Calculated properties

r²SCAN on HSE06 geometries run on MgO (space group Fm-3m), B on Mg's site next to a vacancy of O, charge +2, spin 1/2, about Cs symmetry, nucleus: O with 6 Mg at 2.08 to 2.13 Å, 3.67 Å from the atom with the most spin finished: ¹⁷O quadrupole coupling constant = -0.64 MHz, net spin within the atom's Voronoi cell = 0.018 electrons
DFT (PBEsol) run on In at the Σ13 (431)[-111] symmetric tilt grain boundary in fcc Cu, one solute atom per 0.98 nm² (remark: only its sign in r2SCAN was checked against measurements) finished: free-surface minus interface segregation energy per solute atom (Rice-Wang, negative = embrittling), with the most stable site on either fracture surface = -0.41 eV
r²SCAN+rVV10 run on pristine Ru(0001) slab, band of the symmetric Ru-C stretch of CH3 bonded to three Ru (one mode per cell) at the reacting site after the step AlMe2(OiPr) → AlMe(OiPr)* + Me*, 1.0 nm² cell (remark: the product may have lower forms) finished: d_avg of the bonds involved in the stretching mode = 2.287 angstrom, bond-parallel Cartesian force constant k∥ between the two bonded atoms = 2.1 eV/Å²
binary-encounter-Bethe (BEB) theory on G0W0 levels//ωB97X-D3(BJ) run on gaseous Si(OMe)2(OEt), name: ethoxodimethoxosilicon (remark: not checked against measurements) finished: electron ionization (EI) cross-section peak energy = 80 eV
DD-r²SCAN run on zincblende gallium(III) arsenide, substitutional Pd on the Ga site, net spin 2 μB at charge +1 and 3 μB at charge 0 (remark: the spin is unsure) finished: donor level (+1/0) above Ev = 0.13 eV, donor ionization energy (+1/0) = 1.21 eV
rev-vdW-DF2 run on Ni(acac)2 adsorbed on Al-terminated NiAl(100), acac: acetylacetonate finished: change in zero-point energy upon adsorption = -0.14 eV, q_ads (Bader) = -5.48 e, work-function difference between the surface with and without the adsorbate, one adsorbate per 1.49 nm² = -0.68 eV, largest harmonic frequency of the adsorbed species = 3035 cm-1
PBEsol ΔSCF on r²SCAN+rVV10 geometries run on a-Si3N4 with 4.3 NH2/nm² and 4.3 NH/nm², C atom (in C11H20O2; bonded to 3 H and C; one of 6 alike) of reacted 2,2,6,6-tetramethyl-3,5-heptanedione (enol) (inserted into a surface Si-N bond), coverage 0.43 per nm² (remark: not checked against measurements; one small patch, and a learned potential made the glass; the surface is metastable, as it has a lower form; other products may be lower) finished: core-level C 1s binding-energy shift (relative to C bonded to 3 H and C in gaseous Hthd, a mean over 6 such atoms) = -1.79 eV
G0W0@ωB97X-D3(BJ)//ωB97X-D3(BJ) run on gaseous NbHEt4, name: tetraethylhydridoniobium (remark: not checked against measurements) finished: binding energy of the occupied level numbered 7 from the HOMO, degenerate sets counted once = 12.7 eV, binding energy of the occupied level numbered 8 from the HOMO, degenerate sets counted once = 13.1 eV, binding energy of the occupied level numbered 9 from the HOMO, degenerate sets counted once = 14.0 eV, binding energy of the occupied level numbered 10 from the HOMO, degenerate sets counted once = 14.4 eV, binding energy of the occupied level numbered 11 from the HOMO, degenerate sets counted once = 14.8 eV, binding energy of the occupied level numbered 12 from the HOMO, degenerate sets counted once = 15.1 eV
DFT (r2SCAN) run on SiC (space group F-43m), P on Si's site at the C core of the 90° Shockley partial, Burgers vector 1/6⟨112⟩, line along ⟨110⟩, glide plane (111), core structure: glide set, with the double-period reconstruction, one defect per 12.3 Å of line finished: dNN(P) at the dislocation core, q = +1 = 1.77 angstrom, q_Löwdin(P) at the dislocation core, defect charge q = +1 = 1.30 e, distance of the lowest-energy site from the dislocation core centre, charge state +1 = 3.1 angstrom, excess Voronoi volume of its most stable site in the clean dislocation core, for charge state +1 = -4.2 %
ωB97M-V/SMD//B3LYP-D4 with 12 explicit outer waters and a learned potential's vibrations run on aqueous conversion of [Sn(C2H4NO2)(OH)(H2O)] (seesaw, singlet, ligand bound by 1 amine N and 1 carboxyl O) to [Sn(C2H4NO2)(OH)] (trigonal pyramidal, singlet, ligand bound by 1 amine N and 1 carboxyl O), balanced by liquid water; ligand, in any protonation state: glycinate (remark: not checked against measurements; unsure by about 10 kJ/mol) finished: ΔG⦵ at 25 °C = 12.0 kJ/mol
r²SCAN+rVV10 run on GaN in the flat-layer P6_3/mmc-type hexagonal structure (planarity imposed), 33.3% of cation sites occupied by Lu, clamped to the wurtzite phase's (0001) plane at -3% biaxial strain, one quasi-random Ga32Lu16N48 cell finished: effective coordination number (ECN) of Ga = 3.2, average first-shell bond length of Ga = 1.877 angstrom, effective coordination number (ECN) of Lu = 4.1, average first-shell bond length of Lu = 2.167 angstrom, effective coordination number (ECN) of N = 3.0, average first-shell bond length of N = 1.931 angstrom
PBEsol (partly with r²SCAN force constants) + T-matrix and Boltzmann transport run on wurtzite gallium(III) nitride (space group P63mc, no. 186), substitutional Cu on the Ga site, neutral, 2 unpaired electrons, 1e20 defects/cm³ (remark: the same calculation in r2SCAN missed its lab check; leaves out scattering by the defect's spin or reorientation; rough, as its electronic state depends on the k-points; sensitive to a small gap between the defect's levels) finished: average inverse relaxation time for phonon-defect scattering at 1 THz (force-constant change ΔK only) = 2.4 ns⁻¹, average inverse relaxation time for phonon-defect scattering at 1.5 THz (force-constant change ΔK only) = 21 ns⁻¹, average inverse relaxation time for phonon-defect scattering at 2 THz (force-constant change ΔK only) = 130 ns⁻¹, average inverse relaxation time for phonon-defect scattering at 3 THz (force-constant change ΔK only) = 82 ns⁻¹, average inverse relaxation time for phonon-defect scattering at 4 THz (force-constant change ΔK only) = 73 ns⁻¹, average inverse relaxation time for phonon-defect scattering at 6 THz (force-constant change ΔK only) = 42 ns⁻¹
G0W0@ωB97X-D3(BJ)//ωB97X-D3(BJ) run on gaseous SiCl4(PMe3), name: tetrachloro(trimethylphosphine)silicon finished: binding energy of the occupied level numbered 7 from the HOMO, degenerate sets counted once = 14.2 eV, binding energy of the occupied level numbered 8 from the HOMO, degenerate sets counted once = 14.7 eV, binding energy of the occupied level numbered 9 from the HOMO, degenerate sets counted once = 15.2 eV, binding energy of the occupied level numbered 10 from the HOMO, degenerate sets counted once = 15.9 eV, binding energy of the occupied level numbered 11 from the HOMO, degenerate sets counted once = 16.2 eV, binding energy of the occupied level numbered 12 from the HOMO, degenerate sets counted once = 17.1 eV
ωB97X-D3(BJ) run on the gas-phase oxidative addition Co(CO)2(NO) + HBr → CoHBr(CO)2(NO) (remark: spin-contaminated) finished: q(Co) (Hirshfeld, reactant 1) = 0.10 e
r²SCAN ΔSCF on r²SCAN+rVV10 geometries run on (101) surface of α-cristobalite SiO2 with a single-silanol density of 4.9 nm⁻², C atom (in C6H6N; bonded to H and 2 C; one of 5 alike) of the adsorbed product of the step OH* + aniline → NHPh* + H2O, coverage 0.61 per nm² (remark: not checked against measurements; the product may have lower forms) finished: core-level C 1s binding-energy shift (relative to C bonded to H and 2 C in gaseous aniline, C-C 1.39 to 1.40 Å) = 0.04 eV, initial-state part of the C 1s shift (relative to C bonded to H and 2 C in gaseous aniline, C-C 1.39 to 1.40 Å) = 0.80 eV, final-state (screening) part of the C 1s shift (relative to C bonded to H and 2 C in gaseous aniline, C-C 1.39 to 1.40 Å) = -0.76 eV
DD-RSH-CAM run on ordered Mg0.5Zn0.5O (space group Pmc21, no. 26), substitutional W on the Mg site, an ordered alloy (remark: a further charge may be stable) finished: maximum stable charge state, q_max = 4 e, lowest value of q among the stable charge states = 0.00 e
r²SCAN on HSE06 geometries run on o-hafnia (space group Pca21, no. 29), substitutional N on the O site adjacent to substitutional Al on the Hf site, charge -1, spin 1/2, on the O site with 3 Hf at a mean 2.10 Å, about C1 symmetry, nucleus: Hf with 6 O at 2.02 to 2.31 Å and 1 N at 2.22 Å, 2.22 Å from the atom with the most spin, mean of 2 alike (remark: the electron may be partly the host's own) finished: net spin within the atom's Voronoi cell = -0.006 electrons
hybrid DFT (HSE06) run on ordered GeSe0.25S0.75 (space group P-1, no. 2), substitutional Sn on the S site, an ordered alloy, on the 2i site with 3 Ge neighbours at a mean 2.43 Å (remark: a charge may not be stable) finished: FWHM at room temperature of the luminescence from hole capture by a centre of charge -1 = 0.28 eV
LAK on r²SCAN geometries run on amorphous In-Ga-Zn oxide (In:Ga:Zn = 3:1:1), O atom (bonded to 1 In, 1 Ga and 2 Zn; 3.28 Å from the defect) at an O vacancy (charge 0; the missing O was bonded to 2 In and 2 Zn; nearest metals In at 1.6 Å, In at 1.8 Å, Zn at 2.3 Å, Zn at 2.5 Å and Zn at 3.2 Å) (remark: such values missed their lab check; a learned potential made the glass; includes a lasting rearrangement of the glass) finished: ¹⁷O QCC (C_Q) = -2.02 MHz
r²SCAN+rVV10 run on H/ZrN(100) with 1.2 H atoms nm⁻² adsorbed on the originally clean surface, reaction H(g) → H(surface), 0.84 nm² cell (remark: not checked against measurements) finished: mean reaction energy between zero coverage and this coverage = -2.61 eV
DFT (r2SCAN) run on niobium disilicide (space group P6222, no. 180), vacancy-mediated migration of Rh, on Si's site, paired with a vacancy of Si (remark: this method missed its lab check) finished: extrinsic diffusion activation energy (fixed vacancy concentration) = 0.48 eV
DFT (r2SCAN) run on ordered In0.5Al0.5P (space group P-4m2, no. 115), substitutional vanadium on the In site finished: N_unpaired (q = +1) = 1, N_unpaired (q = 0) = 2, N_unpaired (q = -1) = 3, V local moment for q = +1 (PAW sphere) = 1.21 Bohr magnetons, V local moment for q = 0 (PAW sphere) = 1.87 Bohr magnetons, V local moment for q = -1 (PAW sphere) = 2.33 Bohr magnetons
LAK on r²SCAN geometries run on amorphous In-Ga-Zn-O (In:Ga:Zn = 10:1:1), Ga atom (bonded to 4 O at 1.85 to 1.91 Å), defect-free, quenched sample 6 (remark: such values missed their lab check; a learned potential made the glass) finished: C_Q (e²qQ/h) of ⁷¹Ga = 18.0 MHz
LAK on r²SCAN geometries run on amorphous InGaZnO4 quenched at 270 K/ps, metal with the most spin at an O vacancy holding one H (charge 0; with one electron trapped on metals) (remark: not checked against measurements; a learned potential made the glass; the isotropic part lacks core polarization; such forms are almost never the stable ones; most sites may ionize in a larger cell) finished: average ⁶⁹Ga A_iso over 5 sites where that is Ga = 2021 MHz, lowest ⁶⁹Ga Fermi-contact hyperfine coupling across 5 sites where that is Ga = 1145 MHz, highest isotropic hyperfine constant a_iso for ⁶⁹Ga of 5 sites where that is Ga = 4352 MHz, 1σ scatter of the ⁶⁹Ga Fermi contact term A_iso across 5 sites where that is Ga = 1321 MHz
ωB97M-V/SMD//B3LYP-D4 run on second transition state in the aqueous cleavage of the Si-N bond of Si(OSiH3)3-NHSiH3 (a cluster model of silicon oxynitride) by H3PO4 with H3O⁺, 3 further explicit waters, etchant at 1 mol/L, its parts already together, associative path; at this point: Si-N breaks finished: Si-N Wiberg bond order (bond to the leaving group) = 0.15, IAO charge on the central Si atom = 1.91 e, IAO atomic charge on the departing N atom = -0.99 e
hybrid DFT (HSE06) run on N on O's site with added H near the interface of amorphous HfO2 on amorphous In2O3, 2.3 Å into the amorphous In2O3 from interface 1 (remark: one site in one model; one charge is only metastable; the glass itself may hold the carrier; the passivant doesn't stay bonded at the defect; includes a wider rearrangement of the stack; its depth differs with its charge; this method missed its lab check) finished: E(+6/+5) − EV, with EV of amorphous In2O3 = 2.44 eV, E(+5/+4) − EV, with EV of amorphous In2O3 = 2.38 eV
r²SCAN+rVV10 run on bilayer of H-MoSTe (S-Mo-Te from the bottom) on H-MoSTe (Te-Mo-S from the bottom) sliding from AbA BaB to AbA CbC stacking, sites lettered from the bottom, anions in capitals (remark: not checked against measurements) finished: peak interlayer shear stress (out of AbA CbC stacking) = 491 MPa
DFT (r2SCAN) run on indium gallium oxide (amorphous, 1 In per 5 Ga), 12 non-hydroxyl O atoms (those within 4 Å of the defect) at interstitial H (charge -1; as a hydroxyl; nearest metals Ga at 2.3 Å, Ga at 2.5 Å, Ga at 2.6 Å, Ga at 2.7 Å and Ga at 2.9 Å) (remark: not checked against measurements; a learned potential made the glass; metals trap two of the electrons, and in HSE06 such forms are almost never as stable as charge +1; includes a lasting rearrangement of the glass; without the cell's charged background, about 0.2 eV higher per unit of positive charge) finished: average O 1s XPS binding-energy shift (initial-state approximation, referenced to the same atoms without the defect) = -0.23 eV
harmonic transition-state theory on optB88-vdW//rev-vdW-DF2 run on the reaction SiI2N(CH3)2* → SiIN(CH3)2* + I* on Si-terminated HfSi(210) (axes b < c < a) (remark: the same calculation in rev-vdW-DF2 missed its lab check on barriers; no saddle, as the path falls straight to the products) finished: log10 of the forward rate constant in s⁻¹ at 200 °C = 11.6, log10 of the forward rate constant in s⁻¹ at 300 °C = 11.8, log10 of the forward rate constant in s⁻¹ at 400 °C = 12.0, log10 of the reverse rate constant in s⁻¹ at 300 °C, per site at unit coverages = 9.4
LAK on r²SCAN geometries run on amorphous In-Ga-Zn-O (In:Ga:Zn = 1:1:2), Ga atom (neighbours O at 1.82, 1.83 and 1.84 Å; nearest metal Zn at 2.82 Å; 1.81 Å from the defect) with the most spin in its sphere at an O vacancy with one H 3.4 Å away (charge 0; as H on metal; the missing O was bonded to 1 Ga and 3 Zn; the metals nearest to the vacant site are Zn at 1.8 Å, Ga at 1.8 Å, Zn at 2.9 Å, Zn at 3.4 Å and Zn at 3.4 Å) (remark: a learned potential made the glass; this form is never the stable one in HSE06) finished: s contribution to the local spin moment in the PAW sphere = 0.049 electrons, spin-up minus spin-down p occupancy of the atom's PAW sphere = 0.077 electrons, d contribution to the atomic spin moment inside the PAW sphere = 0.014 electrons
ωB97M-V/SMD//B3LYP-D4 with 12 explicit outer waters run on [Hf(H2P2O7)(OH)2(H2O)4] in aqueous solution, capped trigonal prismatic, singlet, ligand bound by 1 phosphoryl O, protonated at phosphoryl O ×2; ligand, in any protonation state: pyrophosphate finished: net IAO charge on the outer-sphere waters = 0.20 e
G0W0@ωB97X-D3(BJ)//ωB97X-D3(BJ) run on gaseous ZnMe(SH), name: methyl(sulfanyl)zinc (remark: not checked against measurements) finished: binding energy of the occupied level numbered 2 from the HOMO, degenerate sets counted once = 10.2 eV, binding energy of the occupied level numbered 3 from the HOMO, degenerate sets counted once = 11.8 eV, binding energy of the occupied level numbered 4 from the HOMO, degenerate sets counted once = 13.6 eV, binding energy of the occupied level numbered 5 from the HOMO, degenerate sets counted once = 14.0 eV, binding energy of the occupied level numbered 6 from the HOMO, degenerate sets counted once = 14.0 eV, binding energy of the occupied level numbered 7 from the HOMO, degenerate sets counted once = 17.3 eV